At the r²SCAN level, an O atom (bonded to 1 In, 1 Ga and 1 Zn; 2.84 Å from the defect) at an O vacancy holding one H (charge -1; as H on metal; the missing O was bonded to 3 In and 1 Zn; nearest metals Zn at 1.5 Å, Zn at 1.7 Å, Zn at 1.8 Å, Zn at 2.4 Å and Zn at 3.2 Å) in am-InGaZnO4 (remark: such values missed their lab check; a learned potential made the glass; metals trap two of the electrons, and in HSE06 such forms are almost never as stable as charge +1; includes a lasting rearrangement of the glass) shows a quadrupole coupling C_Q of ¹⁷O of -3.68 MHz and a field-gradient asymmetry η of 0.70.
At the ωB97M-V//ωB97X-D3(BJ) level, the gas-phase dissociative electron attachment e⁻ + OsO4 → OsO3⁻ + O (remark: not checked against measurements; unsure, as CCSD(T) disagrees) shows a thermochemical threshold energy at 0 K of 1.55 eV.
According to RPBE//rev-vdW-DF2, an adsorbed layer of atomic chlorine on TiSi2(131) (C54 phase, Si/Ti-terminated, cell axes a < b < c) (1.11 nm² cell) (remark: not checked against measurements; the surface itself rearranges) has a mean formation energy per adsorbate (6.3 per nm², against Cl2(g)) of -1.95 eV, a mean formation energy per adsorbate (7.2 per nm², against Cl2(g)) of -1.83 eV and a mean formation energy per adsorbate (10.9 per nm², against Cl2(g)) of -1.33 eV.
At the LAK on r²SCAN geometries level, a Ga atom (neighbours O at 1.79, 1.86, 1.86 and 1.89 Å; nearest metal Ga at 3.10 Å; 3.91 Å from the defect) at an O vacancy (charge +1; the missing O was bonded to 3 Ga; nearest metals Ga at 1.6 Å, Ga at 1.9 Å, Ga at 2.2 Å, In at 3.2 Å and Ga at 3.7 Å) in amorphous InGaO_x (In/Ga = 1/2) (remark: a learned potential made the glass; this form is never the stable one in HSE06) shows a net s spin on the atom (in its PAW sphere) of 0.004 electrons, a net p spin on the atom (in its PAW sphere) of 0.004 electrons and a net d spin on the atom (in its PAW sphere) of 0.001 electrons.
At the transition-state theory on optB88-vdW//r²SCAN+rVV10 level, Mo(CO)6 adsorbed on a full inhibitor layer of butylamine (bound by BuNH2 → C4H10N* + ½ H2; 5.9 per nm²) on clean (110) facet of Mo (1.54 nm² cell, gas at 10 Pa) (remark: not checked against measurements; with estimated vibrations) shows a log10 of the equilibrium fractional coverage by the intact molecule, ignoring reactions (250 °C) of -8.6.
At the r²SCAN level, V_N near the Al0.25Ga0.75N/GaN(0001) interface, with the Al0.25Ga0.75N pseudomorphic (6.1 Å into the Al0.25Ga0.75N from interface 1, the Ga face, (0001), of GaN against Al0.25Ga0.75N, at a site bonded to 1 Al + 3 Ga) (remark: one site in one model; the same calculation in HSE06 missed its lab check) shows an effective correlation energy U (charge +2) of -0.02 eV, an effective correlation energy U (charge +1) of 2.57 eV and an effective correlation energy U (charge 0) of 0.26 eV.
At the LAK on r²SCAN geometries level, an O atom (bonded to 2 In and 2 Ga; 3.91 Å from the defect) at interstitial H (charge -1; as H on metal; nearest metals Ga at 1.5 Å, Ga at 2.5 Å, In at 2.5 Å, Ga at 3.0 Å and Ga at 3.2 Å) in amorphous InGaO_x (In/Ga = 1/5) (remark: such values missed their lab check; a learned potential made the glass; usually not the lowest form at this charge; includes a lasting rearrangement of the glass; the sign means little, as η is near 1) shows a quadrupole coupling C_Q of ¹⁷O of 3.28 MHz.
At the HISS level, the S–vacancy pair (SSi–VSi) in Si (net spin 1 μB at charge +1 and 0 μB at charge 0) (remark: the spin is unsure; such values missed their lab check) shows a relaxation energy (charge +1, from the geometry of charge 0) of 0.41 eV, a Huang Rhys factor (charge +1, from the geometry of charge 0) of 23, an effective phonon energy (charge +1, along the +1/0 configuration coordinate) of 18 meV, a relaxation energy (charge 0, from the geometry of charge +1) of 0.25 eV, a Huang Rhys factor (charge 0, from the geometry of charge +1) of 17 and an effective phonon energy (charge 0, along the +1/0 configuration coordinate) of 15 meV.